DFT results

Q: What does ωB97X-D3(BJ) give for gaseous Ti(SiCl3)I3?
A: The μ is 2.30 D.

Q: What does r2SCAN on r2SCAN+rVV10 geometries give for a surface O atom (bonded to 4 La; 1.0 Å below the adsorbate-free surface's top heavy atom) beside the adsorbed product of the step SiMe3(NMe2) → SiMe3* + NMe2* on unfunctionalized (0001) face of hexagonal La$_2$O$_3$ (coverage 0.83 × 10¹⁴ cm⁻²) (remark: the product may have lower forms)?
A: The Q$_{Bader}$ of O (ground state) is -1.34 e.

Task: estimate the r2SCAN+rVV10 result for NH3 adsorbed on a full inhibitor layer of (dimethylamino)trimethylsilane (bound by SiMe3(NMe2) + H* → SiC3H9* + C2H7N; 0.7 per nm²) on methylated amorphous SiO2 (a model of SiOCH), with 2.8 Si-CH3 and 1.4 OH per nm² (1.45 nm² cell) (remark: one patch of a glass that a learned potential made; the slab may have a lower form).
Answer: nearest-neighbour distance from the molecule's H to surface O 2.54 angstrom and sum of the Bader net atomic charges over the adsorbed molecule 0.01 e

Task: estimate the r²SCAN result for manganese at an interstitial site in baddeleyite (zirconium(IV) oxide).
Answer: Bader charge of the Mn atom in charge state +4 1.86 e, Bader charge of the Mn atom in charge state +3 1.66 e, Bader charge of the Mn atom in charge state +2 1.32 e, Bader charge of the Mn atom in charge state -1 0.57 e and Bader charge of the Mn atom in charge state -2 0.35 e

Q: What does r2SCAN-D4//ωB97X-D3(BJ) give for gaseous SiH2(PMe3) (name: dihydrido(trimethylphosphine)silicon) (remark: not checked against measurements)?
A: The ionisation energy (vertical) is 7.17 eV and the adiabatic ionization energy is 6.47 eV.

Q: What does harmonic transition-state theory on r2SCAN+rVV10//rev-vdW-DF2 give for the reaction C2H4* → 2 CH2* on Mo/N-terminated β-Mo2N(001) (remark: the same calculation in rev-vdW-DF2 missed its lab check on barriers)?
A: The base-10 logarithm of the forward reaction rate constant in s⁻¹ at 200 °C is -3.7, the base-10 logarithm of the forward reaction rate constant in s⁻¹ at 300 °C is -0.6, the base-10 logarithm of the forward reaction rate constant in s⁻¹ at 400 °C is 1.5, the log10 of the reverse rate constant in s⁻¹ at 300 °C, per site at unit coverages is -1.7 and the log10 of the fraction of gas-phase collisions with the surface that lead to reaction at 300 °C is -2.2.

Q: What does r2SCAN+rVV10 give for polar orthorhombic Hf$_{0.5}$Zr$_{0.5}$O$_2$ (space group 29) with a cation-site Ce fraction of 6.25% (+1% biaxially strained (001) film, disorder represented by a single Hf$_{15}$Zr$_{15}$Ce$_2$O$_{64}$ SQS, concerted polarization flip along the tetragonal pathway) (remark: the tetragonal structure is no minimum here, so the path may pass by others)?
A: The mean anion travel with respect to the cation sublattice is 0.539 angstrom and the effective charge of an anion over its travel is -1.91 e.

Q: What does LDA + Kubo-Greenwood on PBEsol geometries give for randomly placed V vacancies in Al3V [I4/mmm] (D022 structure, 6.2 per 100 lattice sites, or 25% of the V sites, atoms at rest, averaged over directions) (remark: not checked against measurements; unreliable and perhaps mostly an artifact, as the method gives even the perfect crystal a sizable resistivity; the host has few or slow carriers, so it may be off severalfold)?
A: The electrical resistivity in the T → 0 limit is 325 micro-ohm cm and the residual resistivity per unit defect concentration is 52 μΩ cm per % of sites.

Task: estimate the transition-state theory on r2SCAN+rVV10 result for the reaction N-H* + SiHCl3 → N-SiCl3* + H2 on NH$_2$/NH-terminated amorphous Si$_3$N$_4$ (4.3 NH$_2$/nm², 4.3 NH/nm²) (lateral cell area 1.16 nm², under 10 Pa of gas) (remark: this method missed its lab check on sticking probabilities; includes a surface proton's move; its edge-sharing tetrahedra may be unusually reactive; one patch of a glass that a learned potential made; other bonds change too; the slab has a lower form; with estimated vibrations).
Answer: log10 of the site-normalised net rate (s⁻¹) at 150 °C, parallel reactions not considered -1.8, log10 of the site-normalised net rate (s⁻¹) at 250 °C, parallel reactions not considered -1.7, log10 of the site-normalised net rate (s⁻¹) at 350 °C, parallel reactions not considered -1.6 and log10 of the site-normalised net rate (s⁻¹) at 450 °C, parallel reactions not considered -1.5

Task: estimate the ωB97M-V//PBE0-D3(BJ) result for the gas-phase reaction AlH(CH3)2 → Al(CH2)(CH3) + H2 (remark: not checked against measurements).
Answer: reaction enthalpy at 298 K 274.6 kJ/mol

Q: What does r2SCAN+rVV10 give for Zr-doped wurtzite AlN with Zr on 6.25% of cation sites and charge-compensating vacancies on 2.08% of cation sites ((0001) film, biaxial strain ε = -1%, one quasi-random cation arrangement in an Al$_{44}$Zr$_3$N$_{48}$ cell)?
A: The mean q$_B$(Al) is 2.50 e, the mean q$_B$(Zr) is 2.30 e and the mean q$_B$(N) is -2.44 e.

Task: estimate the RPBE result for Cl substituting for Si at the coincidence interface of tetragonal WSi2(110) with Ta-terminated WC-type TaN(0001) (one solute atom per 0.71 nm², matched at 4:9 surface cells, rotated by 0.2°, TaN strained by 3.1% and 2.3%) (remark: not checked against measurements; an idealized interface, with no sites tried inside the TaN).
Answer: impurity segregation energy at the most favourable site with respect to a substitutional lattice site in bulk WSi$_2$ (negative = exothermic) -1.38 eV

Task: estimate the B3LYP-D4/C-PCM result for the fifth intermediate in the aqueous cleavage of the Si-N bond of Si(NH2)3-NHSiH3 (a cluster model of silicon nitride) by HF with HCl (3 further explicit waters, etchant at 1 mol/L, its parts already together, associative path; at this point: adduct).
Answer: Si(central)–N(leaving) bond length 1.970 angstrom

Task: estimate the HISS result for a vacant O site near the interface of the HfO$_2$/SiO$_2$ stack on the (001) face of Si (0.2 Å into the Si from interface 4, the lower (001) face of Si against SiO2, at a site bonded to 2 Si) (remark: one site in one model; shallow levels aren't counted).
Answer: most stable charge state over the full Si bandgap 0.00 e

Task: estimate the RPBE on r2SCAN geometries result for interstitial W in amorphous Ta$_4$N (inserted into the largest voids, then relaxed, average over sites) (remark: the same calculation in r2SCAN missed its lab check; a learned potential made the glass; single hops understate the barrier to diffusion).
Answer: minimum single-hop barrier 2.13 eV and dissolution energy at the saddle point of the lowest-barrier hop, relative to bulk W 2.85 eV

Task: estimate the a collision-limit estimate on PBE0-D3(BJ) with Lindemann falloff result for the gas-phase reaction Al(CH3CH2CH2CH2)(CH3)2 → Al(CH3CH2CH2CH2)(CH3) + CH3 (remark: not checked against measurements).
Answer: log10 of the upper limit to the rate constant in s⁻¹ at 300 °C in 100 Pa of N$_2$ -12.1

Task: estimate the r2SCAN+rVV10 result for a single adatom of Mo on the Cu(111) substrate capped with one pseudomorphic Co layer (remark: not checked against measurements; the added element's arrangement is assumed).
Answer: hopping diffusion barrier E$_{hop}$ along the lowest-barrier direction 0.333 eV

Q: What does scalar-relativistic LDA give for the F + Si system (two neutral atoms in free space) (spin-polarized (unrestricted), lowest state found) (remark: unlike r2SCAN's)?
A: The N$_α$ − N$_β$ at R = 0.125 Å is 1.

Q: What does scalar-relativistic r2SCAN give for an isolated pair of neutral S and Pt atoms (lowest electronic state found, positive if the Pt end is positive)?
A: The permanent dipole moment (PDM) at R = 0.3 Å is -5.09 D, the permanent dipole moment (PDM) at R = 0.35 Å is -3.23 D, the permanent dipole moment (PDM) at R = 0.4 Å is -2.43 D, the permanent dipole moment (PDM) at R = 0.45 Å is -1.95 D, the permanent dipole moment (PDM) at R = 0.5 Å is -1.35 D and the permanent dipole moment (PDM) at R = 0.6 Å is 0.19 D.

Task: estimate the r2SCAN ΔSCF on r2SCAN+rVV10 geometries result for a C atom (in CO; bonded to O, and to 2 Si of the surface) of reacted CO (inserted into a surface Si-Si bond) on hydrogen-passivated Si(100)-2×1 surface with a single H on every dimer atom (coverage 0.85 × 10¹⁴ cm⁻²) (remark: other products may be lower; less sure, as electrons probably drifted into a level that the hole pulls down).
Answer: carbon 1s ionisation energy referred to the adsorbate-free surface's vacuum level after calibration against a single measured line 290.20 eV

Task: estimate the DD-RSH-CAM result for molybdenum at an interstitial site in wurtzite aluminium nitride.
Answer: d$_{NN}$(Mo–N) at q = +3 2.04 angstrom, d$_{NN}$(Mo–N) at q = +2 2.06 angstrom, d$_{NN}$(Mo–N) at q = +1 2.17 angstrom and d$_{NN}$(Mo–N) at q = 0 2.20 angstrom

Task: estimate the HSE result for O vacancy in the vicinity of the a-InGaZnO$_4$/a-Al$_2$O$_3$ interface (site in the amorphous InGaZnO$_4$ film, 2.4 Å off interface 1, bonds to 2 gallium and 1 zinc) (remark: one site in one model; a metastable level; the glass itself may hold the carrier; this method missed its lab check; includes rebonding).
Answer: charge transition level above the a-InGaZnO$_4$ VBM for +1 → 0, at the fixed geometry of the initial charge state 3.13 eV, reorganization energy in the final charge state, q = +1 → 0 0.78 eV, charge transition level above the a-InGaZnO$_4$ VBM for 0 → +1, at the fixed geometry of the initial charge state 1.04 eV, reorganization energy in the final charge state, q = 0 → +1 1.32 eV and 1D configuration coordinate offset ΔQ, charge states +1/0 4.7 amu^½ Å

Task: estimate the RPA+rSE@PBEsol//r2SCAN+rVV10 result for H$_2$S on clean Si$_{0.5}$Ge$_{0.5}$(100)-p(2×2) with buckled dimers (0.82 intact molecules per nm²) (remark: this method missed its lab check; one random arrangement of the alloy; at best metastable, as a reacted form is lower in r2SCAN+rVV10).
Answer: adsorption energy, negative when adsorption is favourable -0.89 eV

Q: What does ωB97M-V//ωB97X-D3(BJ) give for the removal of one hydrogen atom from an isolated CF$_3$CH$_2$CH$_3$ molecule to leave CF$_3$CH$_2$CH$_2$ (parent molecule: 1,1,1-trifluoropropane) (remark: not checked against measurements)?
A: The bond dissociation energy (BDE) at 0 K is 4.35 eV.